First-principles data

We ran rVV10+SOC on MgTlAsCl6 (space group P312) (on the lattice of MgTlSbCl6) (remark: doubtful: it relaxed to a cell whose proportions differ from the given one's by over 8%; without LO-TO splitting) and found that its highest optical phonon frequency at Γ is 263 cm-1.